1. K8Ni2Mo3O16 (potassium nickel molybdenum oxide) (space group P1): r2SCAN+U (remark: the magnetic order is undecided) largest atomic moment 0.82 μB, magnetisation 0.04 T, lead of parallel spins over the best other order 0.0 meV per magnetic atom
2. BiTeI (bismuth telluride iodide) (space group P3m1): r2SCAN with spin-orbit coupling Rashba coefficient of the conduction edge in r2SCAN 2.73 eV Å, share of the conduction edge's spins on one axis in r2SCAN 50 %, overall share of the conduction edge's spins on one axis in r2SCAN 50 %, valley splitting of the valence edge in r2SCAN 0.000 meV
3. Co3Ti3SbTe3 (space group R3m): r2SCAN+rVV10 energy of formation -0.63 eV/atom
4. Ta-Mn-Fe compound Ta3MnFe2 (space group P-3m1): r2SCAN with spin-orbit coupling, self-consistent self-consistent anisotropy constant K in r2SCAN 0.32 MJ/m³, self-consistent anisotropy energy per magnetic atom in r2SCAN 0.085 meV